- WN(0001)/w-AlN(0001)/WN(0001) junction in short circuit with W termination of both electrodes, t_FE = 8 cation layers, WN (NiAs type) strained to match the FE, single domain, abrupt metal/FE interfaces: TASK on r²SCAN+rVV10 geometries (remark: the same calculation in r2SCAN+rVV10 missed its lab check; includes any change in the interface's bonding) n-type SBH difference between polarization states (away from minus toward the electrode) -0.76 eV
- short-circuited Cu(111)/wurtzite Al0.75Y0.25N(0001)/Cu(111) capacitor, t_FE = 8 cation layers, ordered alloy (minority-cation zigzag chains), Cu (fcc) strained to the FE, abrupt interfaces, single domain: PBEsol on r²SCAN+rVV10 geometries (remark: the same calculation in r2SCAN+rVV10 missed its lab check; includes any change in the interface's bonding) n-type SBH difference between polarization states (away from minus toward the electrode) -0.08 eV